Simulation summary

According to DFT (PBE), cubic LiPt2Ga [Fm-3m] has a V/N of 13.9 A^3/atom. At the r²SCAN+rVV10 level, MgIn2Se4 [I-4] shows a lowest optical phonon frequency at Γ of 67 1/cm and a wavenumber of the highest vibrational mode at the Brillouin zone center with TO–LO splitting of 311 1/cm. At the r²SCAN+D4 level, hexagonal As2Kr [P63/mmc] shows a density ρ of 4.08 g cm⁻³ and a decomposition energy ΔEd (compound minus competing phases) of 36 meV/atom. According to DFT (r2SCAN), MgAgAs-type LuNiSb has an isotopically pure average lattice thermal conductivity at 300 K (r2SCAN, BTE) of 11.50 W/m·K, a proportion of heat-carrying phonon scattering due to four-phonon interactions in an r2SCAN BTE calculation at 300 K of 6 % and a r2SCAN gain in phonon thermal conductivity at 300 K with all elements monoisotopic of 2.0 %.